| compound | case | theory | remark | result |
|---|---|---|---|---|
| the gas-phase silylation MoCp2Cl2 + SiH4 → Mo(SiH3)CpCl2 + CpH | - | PW6B95-D3(BJ)//ωB97X-D3(BJ) | not checked against measurements; part of the path wasn't followed, so the barrier may be higher | ΔH‡(298 K) relative to separated reactants on the singlet surface 195.5 kJ/mol |
| N migration toward the interior of TiSi at its Si/Ti-terminated (210) facet | axes b < c < a, the most weakly bound atom of an adsorbed layer of 10.3 N atoms/nm² (10 per cell), with the others left on the surface, from its most stable site up to 2.15 Å deep to that 2.15 to 4.3 Å deep | rev-vdW-DF2 + harmonic transition-state theory | not checked against measurements; the layer reconstructs the surface, and other reconstructions may be lower | log₁₀(k/s⁻¹) at 200 °C -6.3; log₁₀(k/s⁻¹) at 300 °C -2.9; log₁₀(k/s⁻¹) at 400 °C -0.5 |